[r²SCAN+rVV10] amorphous As2Se3, one Ar atom, at one cell's lowest site, centred 2.69 Å from the nearest atom of the undisturbed glass, closest contact Ar to Se 3.35 Å, at rest (remark: a learned potential made the glass): highest harmonic frequency from the guest-only partial Hessian = 120 1/cm, 2nd highest guest harmonic frequency in the frozen-host approximation = 80 1/cm, 3rd highest harmonic vibrational wavenumber of the guest in the rigid glass = 70 1/cm
[r²SCAN+rVV10] amorphous phase of La₂Si₂O₇, one Ne atom, at rest in the lowest-energy site of one cell, centered 2.39 Å from the nearest atom of the pristine glass, shortest contact Ne–O 2.57 Å (remark: a learned potential made the glass): highest harmonic frequency from the guest-only partial Hessian = 200 1/cm, 2nd highest guest harmonic frequency in the frozen-host approximation = 150 1/cm, 3rd highest harmonic vibrational wavenumber of the guest in the rigid glass = 120 1/cm